At the LDA level, a sheet of W2Se3S (space group Cm) (2 layers) (remark: doubtful) shows an electron affinity of 4.36 eV. At the MACE-MPA-0 (machine-learned potential) level, RbTlGa₂Se₂Te₂ (space group F222, no. 22) shows a volume of 32.2 Å³/atom. At the PBE level, the In (110) surface (space group Im3̄m, no. 229) (16.2 Å thin film) shows a work function of 3.91 eV. In experiments on In (I4/mmm), the work function is 4.09 eV (polycrystal, photoelectric effect). At the revPBE level, Fe₂SeO₆ (space group P4₂/mnm, no. 136) (remark: not the ground state) shows a magnetic moment of 0.34 μB/atom.